α-cristobalite SiO2(101) with 4.9 single silanols per nm², band of the Si-O stretch of OH bonded to Si (mixed with the bend of OH bonded to Si; motion of the slab's own bonds; 4 modes per cell) at the reacting site before the step O-H* + Hf(NEtMe)4 → O-Hf(NEtMe)3* + HNEtMe, 1.6 nm² cell | rev-vdW-DF2 | d$_{avg}$ of the bonds involved in the stretching mode: 1.644 angstrom
otherwise H-covered Si(110), band of the symmetric Ge-H stretch of GeH3 bonded to Si (one mode per cell) at the reacting site after the step GeH4(g) → GeH3* + H* (at two bonded surface atoms (bare Si and bare Si)), 1.3 nm² cell | rev-vdW-DF2 (remark: the product may have lower forms) | d$_{avg}$ of the bonds involved in the stretching mode: 1.545 angstrom